At the HSE06 level, Rb2HgGeSe4 in I-4 shows a calculated band gap of 1.95 eV.
At the HSE06 level, the (001) surface of Ti2TaW2Mo4 in C2/m (20.1 Å film) (remark: doubtful: it includes the strain energy of another functional's geometry) shows a surface energy of 2.80 J/m2.